DFT results

* ZrCu$_{4}$Al (F$\bar{4}$3m), $\mathrm{Cd_{Al}}$ defect, 12.5% Cd doping: HSE06 N(E) within ~0.4 eV of E$_{F}$ 0.427 states/eV per atom
* Fe$_{13}$InGa$_{2}$ (Amm2): BEEF-vdW N(E) within ~0.4 eV of E$_{F}$ 0.762 states/eV per atom, near-E$_{F}$ spin polarization -35.61 %, largest atomic spin magnetic moment 2.558 μB
* Pt2Pd (I4/mmm), Co substituting for Pt, 1 in 18: r²SCAN N(E) within ~0.4 eV of E$_{F}$ 1.308 states/eV per atom, near-E$_{F}$ spin polarization -8.52 %, largest atomic spin magnetic moment 2.332 μB
* Ti2AlN (P63/mmc), Ta substituting for Al, 1 in 8: r²SCAN N(E) within ~0.4 eV of E$_{F}$ 0.486 states/eV per atom